Computed values

We ran DFT-r2SCAN on orthorhombic Sc$_{4}$MgGe$_{4}$ (scandium magnesium germanide) (Pnma) and found that its electron occupation of the 3d subshell per scandium atom is 1.9, its occupied Sc 3d band center relative to the Fermi level is -2.03 eV, its electron occupation of the 4s subshell per germanium atom is 1.4, its occupied Ge 4s band center relative to the Fermi level is -8.99 eV, its electron occupation of the 4p subshell per germanium atom is 3.4 and its occupied Ge 4p band center relative to the Fermi level is -2.88 eV. We ran r²SCAN+rVV10 on monoclinic C$_{8}$H$_{5}$ClO$_{3}$ (P2$_{1}$/c) and found that its electron occupation of the 3p subshell per chlorine atom is 5.0 and its occupied Cl 3p band center relative to the valence band maximum is -2.77 eV. We ran r²SCAN+rVV10 on triclinic AuIrF$_{6}$ (gold iridium fluoride) (P$\bar{1}$) and found that its electron occupation of the 5d subshell per gold atom is 9.3, its occupied Au 5d band center relative to the valence band maximum is -2.35 eV, its electron occupation of the 5d subshell per iridium atom is 6.4, its occupied Ir 5d band center relative to the valence band maximum is -3.58 eV, its electron occupation of the 2p subshell per fluorine atom is 5.5 and its occupied F 2p band center relative to the valence band maximum is -4.94 eV. We ran DFT-r2SCAN on trigonal Ca-Al compound Ca$_{7}$Al$_{13}$ (P$\bar{3}$m1) and found that its electron occupation of the 3p subshell per aluminum atom is 2.6 and its occupied Al 3p band center relative to the Fermi level is -2.76 eV. We ran DFT-r2SCAN on rhombohedral K$_{2}$TiMo$_{3}$O$_{12}$ (potassium titanium molybdenum oxide) (R$\bar{3}$m) and found that its electron occupation of the 3p subshell per potassium atom is 6.0, its occupied K 3p band center relative to the valence band maximum is -12.06 eV, its electron occupation of the 3d subshell per titanium atom is 1.9, its occupied Ti 3d band center relative to the valence band maximum is -2.81 eV, its electron occupation of the 4d subshell per molybdenum atom is 3.3 and its occupied Mo 4d band center relative to the valence band maximum is -4.08 eV. We ran r²SCAN+rVV10 on monoclinic MnN$_{2}$H$_{4}$F$_{2}$ (C2/m) and found that its electron occupation of the 3d subshell per manganese atom is 4.8, its occupied Mn 3d band center relative to the valence band maximum is -3.45 eV, its electron occupation of the 2p subshell per nitrogen atom is 4.3, its occupied N 2p band center relative to the valence band maximum is -4.29 eV, its electron occupation of the 1s subshell per hydrogen atom is 0.4 and its occupied H 1s band center relative to the valence band maximum is -6.28 eV. We ran r²SCAN+rVV10 on triclinic C$_{11}$H$_{8}$ClN$_{3}$O (P$\bar{1}$) and found that its electron occupation of the 2p subshell per carbon atom is 2.6, its occupied C 2p band center relative to the valence band maximum is -5.30 eV, its electron occupation of the 1s subshell per hydrogen atom is 0.7, its occupied H 1s band center relative to the valence band maximum is -6.35 eV, its electron occupation of the 2p subshell per oxygen atom is 4.6 and its occupied O 2p band center relative to the valence band maximum is -3.34 eV. When NaTlCrO4 (P21/m) is calculated with DFT-r2SCAN, the electron occupation of the 6s subshell per thallium atom is 1.8, the occupied Tl 6s band center relative to the valence band maximum is -2.20 eV, the electron occupation of the 6p subshell per thallium atom is 0.5, the occupied Tl 6p band center relative to the valence band maximum is -2.63 eV, the electron occupation of the 3d subshell per chromium atom is 3.9 and the occupied Cr 3d band center relative to the valence band maximum is -3.62 eV. When monoclinic Ce$_{2}$AlVO$_{6}$ (cerium aluminum vanadium oxide) (P2$_{1}$/c) is calculated with r²SCAN+U, the electron occupation of the 5d subshell per cerium atom is 1.2, the occupied Ce 5d band center relative to the valence band maximum is -5.08 eV, the electron occupation of the 4f subshell per cerium atom is 1.2, the occupied Ce 4f band center relative to the valence band maximum is -0.46 eV, the electron occupation of the 3p subshell per aluminum atom is 0.6 and the occupied Al 3p band center relative to the valence band maximum is -6.21 eV. When orthorhombic CrNaAsO (Pmma) is calculated with DFT-r2SCAN, the electron occupation of the 3d subshell per chromium atom is 4.6, the occupied Cr 3d band center relative to the Fermi level is -2.45 eV, the electron occupation of the 4s subshell per arsenic atom is 1.7, the occupied As 4s band center relative to the Fermi level is -10.46 eV, the electron occupation of the 4p subshell per arsenic atom is 3.8 and the occupied As 4p band center relative to the Fermi level is -2.16 eV. We ran DFT-r2SCAN on tetragonal Rh-Ag-Ga compound Rh$_{5}$AgGa$_{4}$ (P4/mmm) and found that its electron occupation of the 4d subshell per rhodium atom is 8.4, its occupied Rh 4d band center relative to the Fermi level is -2.66 eV, its electron occupation of the 4d subshell per silver atom is 9.8, its occupied Ag 4d band center relative to the Fermi level is -4.25 eV, its electron occupation of the 4s subshell per gallium atom is 1.0 and its occupied Ga 4s band center relative to the Fermi level is -7.89 eV. When rhombohedral FrPt$_{2}$S$_{3}$ (francium platinum sulfide) (R$\bar{3}$m) is calculated with r²SCAN+rVV10, the electron occupation of the 5d subshell per platinum atom is 8.6, the occupied Pt 5d band center relative to the valence band maximum is -2.62 eV, the electron occupation of the 3p subshell per sulfur atom is 4.5 and the occupied S 3p band center relative to the valence band maximum is -3.28 eV.